Calculated properties

r2SCAN predicts that Pd2Ta2GeSi in Pmc21 has a cell parameter a of 3.738 Å, a lattice parameter b of 7.568 Å, a cell parameter along the c axis of 6.506 Å, a mass per unit volume of 12.19 g/cm3 and a mean NN distance of 2.497 Å. PET-OMat-S (machine-learned potential) predicts that Sn3Ni3Au in Cm has a lowest zone-center optical phonon frequency (negative if imaginary) of 67.91 1/cm. HSE06 predicts that AlGa3N2As2 in Pm (remark: doubtful: it includes the strain energy of another functional's geometry) has a formation enthalpy of -0.38 eV atom⁻¹. PBEsol predicts that Ni3PtCo2Fe4 in Amm2 has an average volume per atom of 11.2 A^3/atom. PBEsol gives SnCdCl6 in R-3 (remark: without LO-TO splitting) a highest phonon wavenumber at q = 0 (without LO–TO splitting) of 302 1/cm. LDA predicts that Sn2CdO2I2 in C2/m has a computed min. direct gap of 1.728 eV. PBEsol predicts that PdPtCoCu in Pmmm has an average volume per atom of 13.0 A^3/atom. r²SCANh gives CaAg2O4 in I41/a a computed min. direct gap of 2.208 eV.